Computed values

Within PET-OMAD-S (machine-learned potential), icosahedral boron arsenide (B$_6$As) is found to have a mean atomic volume of 9 Å3/atom.